K2TiO2S in C2/c / HSE06 hybrid DFT / static dielectric constant 13.9
TlTaB2O6 in Pmn21 / r2SCAN meta-GGA / static dielectric constant 17.1
Cu2MgSiTe4 in I-42m / the Wannier-Mott model (on r2SCAN's masses and permittivity) / radius of the exciton by the Wannier-Mott model 49.0 Å / binding energy of the exciton by the Wannier-Mott model 0.016 eV
Rb2Au3Tl in Pmma / r2SCAN meta-GGA / density 9.00 g/cm³ / energy above competing phases -33 meV/atom / cohesive energy 2.64 eV/atom / states at Fermi level 0.09 per eV per atom
Zr5Sn4 in P63/mcm / DFT (PBEsol) / mean linear thermal expansion at 300 K in the full quasi-harmonic approximation by PBEsol 9.3 10⁻⁶/K / share of the other modes' expansion at 300 K that stiffening modes cancel, by PBEsol 0.0 %
InAlSiO4 in P63 / r2SCANh / formation energy -2.68 eV per atom
RbNa2BN2 in Immm / r2SCAN, of the electrons alone, at long wavelengths / refractive index 1.818 / birefringence 0.130
ZrPt in Pm-3m / r2SCAN meta-GGA / density 12.74 g/cm³ / cohesive energy 6.66 eV/atom / states at Fermi level 0.945 per eV per atom